DFT results

We ran r²SCAN+rVV10 on monoclinic (P21/c) HfO2 with Lu on 6.25% of the cation sites and compensating vacancies on 1.56% of the O sites (clamped to the polar phase's (111) plane at -2% biaxial strain, in its own lowest orientation, one quasi-random Hf30Lu2O63 cell) (remark: the monoclinic phase is strongly distorted) and found that its average Bader charge per Lu atom is 2.21 e, its average Bader charge per Hf atom is 2.72 e and its average Bader charge per O atom is -1.37 e.
We ran HSE06 ΔSCF on r²SCAN+rVV10 geometries on an N atom (bonded to 2 C, and to Ti of the surface) of intact adsorbed imidazole on hydroxylated (001) surface of anatase TiO₂ with 4.7 terminal OH groups per nm² (surface coverage 0.78 nm⁻²) (remark: not checked against measurements; the real surface's full reconstruction is left out) and found that its core-level N 1s binding-energy shift (relative to N bonded to 2 C in gaseous imidazole) is 0.73 eV.
When the etch step (*O)Si(OH)3 + H2O(g) → *OH + Si(OH)4(g) (H2O breaking the last Si-O back bond, with a neighbouring group of the surface as the proton's relay; once the site has reacted with 1 H2O) on amorphous SiO₂ surface with an OH density of 4.1 nm⁻² (initial Si site coordination: 4 O at 1.61/1.62/1.63/1.64 Å, A_cell = 1.45 nm²) is calculated with r²SCAN+rVV10 (remark: one patch of a glass that a learned potential made; one site of one small amorphous model; the surface is metastable, as it has a lower form), the ZPE correction to the activation energy from the adsorbed state is -0.09 eV and the zero-point vibrational energy correction to the adsorption energy before reaction is 0.12 eV.
When the reaction B-O + CH3OH → B-OCH3 + H-O of one molecule with one B-O bond in Si₂₈B₆P₄O₇₅ glass (a borophosphosilicate with Si, B and P in the atomic proportions 14:3:2) (reacted state of one typical bond of 1.36 Å, first shell of 3 O around the attacked B and 1 B + 1 Si around the departing O, whose bond angle is 139°) is calculated with r²SCAN+rVV10 (remark: the glass is a bond-switching model), the partial charge of the attacked boron from Bader analysis is 2.42 e, the Bader charge on the leaving O atom is -1.49 e, the Bader charge of the molecule-derived O is -1.38 e and the QTAIM charge of the transferred H atom is 0.68 e.